Simulation summary

InGa3Te2Se2 [R3m] was studied in DD-r²SCANH+SOC, where its theoretical minimum direct energy gap equals 0.937 eV.
Within HSE06 hybrid DFT, GeSiO4 [Cmmm, #65] (-3% biaxial (001) strain at constant perpendicular cell length) is found to have a theoretical minimum direct energy gap of 6.144 eV.
Within DSH, Ga2CO [I-42d, #122] is found to have a theoretical minimum direct energy gap of 3.146 eV.
NaAlSe2 [C2/c] (+0.8% biaxial strain in the (001) plane) was studied in HSE06 hybrid DFT, where its theoretical minimum direct energy gap equals 3.589 eV.
InAlPSb [R3m, #160] was studied in MN12-SX (remark: doubtful), where its theoretical minimum direct energy gap equals 0.223 eV.
TiSi2-type RuAl2 (-1% biaxial strain parallel to (100)) was studied in DFT-LDA (remark: doubtful: the gap is so narrow that the bands may be crossed or inverted), where its theoretical minimum direct energy gap equals 1.264 eV.
Within GW (G0W0 from HSE06), RbKS [P42/mmc, #131] is found to have a theoretical minimum direct energy gap of 4.061 eV.
MgHg2SeTe2 [P3m1, #156] (in the CdHg2SeTe2 lattice) was studied in HSE06 hybrid DFT, where its theoretical minimum direct energy gap equals 0.282 eV.
Within GGA-PBEsol, AgSnGaF6 [P312] (-3% biaxial strain in the (11-20) plane, other dimensions held) is found to have a theoretical minimum direct energy gap of 2.631 eV.
Pb4Sn2SeTe5 [P3m1, #156] was studied in DD-r²SCANH, where its theoretical minimum direct energy gap equals 0.771 eV.
Within DD-r²SCANH, InAl3As4 [P-43m, #215] (uniaxial strain ∥ [001]: -0.8%) is found to have a theoretical minimum direct energy gap of 2.246 eV.
Within r²SCANh, Pb2Sn2S3Te [Amm2, #38] is found to have a theoretical minimum direct energy gap of 1.182 eV.
CsK2OCl [P4/mbm, #127] was studied in HSE06 hybrid DFT, where its theoretical minimum direct energy gap equals 1.931 eV.
Within TASK, Mg2CuInSe4 [I-42m, #121] (in the Mg2CuGaSe4 lattice) is found to have a theoretical minimum direct energy gap of 1.884 eV.
sodium metaborate [I-42d, #122] was studied in HLE17, where its theoretical minimum direct energy gap equals 7.952 eV.
ZrGeC2 [P3m1, #156] (in the ZrSiC2 lattice) was studied in DD-RSH-CAM, where its theoretical minimum direct energy gap equals 1.660 eV.